First-principles data

formula; symmetry; method; remark; E_f [eV/atom]
PbSnCdTe3; Imm2; HSE; doubtful: it includes the strain energy of another functional's geometry; -0.36
Pb2SiGe2; Cm; GGA-PBEsol; -; 0.27
Cu3NbTe4; I-42m; GGA-PBEsol; -; -0.01
Ga2Ge2Te7; C2/m; vdW-DF-cx; doubtful: it includes the strain energy of another functional's geometry; 0.14
PuIn3; P4/mmm; r²SCAN; not the ground state; -0.43
InBPSb; Pmmm; HSE; doubtful: it includes the strain energy of another functional's geometry; 1.01
ordered Ta0.25Nb0.75As0.5Sb0.5; Cm; DFT-LDA; doubtful: it includes the strain energy of another functional's geometry; -0.38
Sm2Ir3PdSi4; P-4m2; SevenNet-0 (machine-learned potential); -; -1.03
Ru3CuAl4; Cmmm; GGA-PBEsol; -; -0.63
UCuGa; P-62m; DFT-LDA; doubtful: it includes the strain energy of another functional's geometry; 0.13
Ti5Mo4Co; P4/mmm; r²SCAN; -; -0.10
Li2CsAsI6; R-3; HSE; -; -1.02